{"compound": "CaMgZn4N4", "space_group": "P-3m1", "method": "r²SCAN", "formation energy from the elements [eV atom⁻¹]": -0.4}
{"compound": "Ba8MnGe (barium manganese germanide)", "space_group": "P4/nmm", "method": "r²SCAN", "formation energy from the elements [eV atom⁻¹]": -0.2}
{"compound": "antimony orthophosphate (SbPO4)", "space_group": "P21/m", "method": "r²SCAN+rVV10", "formation energy from the elements [eV atom⁻¹]": -2.1}
{"compound": "CsCrVO3F3", "space_group": "Pnma", "method": "r²SCAN+U", "formation energy from the elements [eV atom⁻¹]": -2.8}
{"compound": "SnGe4Te5", "space_group": "R3m", "method": "HSE06+D3", "formation energy from the elements [eV atom⁻¹]": -0.1}
{"compound": "NaSiP3", "space_group": "P-421m", "method": "HSE", "formation energy from the elements [eV atom⁻¹]": -0.3}
{"compound": "KCuO2", "space_group": "Pmmm", "method": "HSE", "formation energy from the elements [eV atom⁻¹]": -0.9}
{"compound": "Be5O4F2", "space_group": "Amm2", "method": "r²SCAN", "formation energy from the elements [eV atom⁻¹]": -3.0}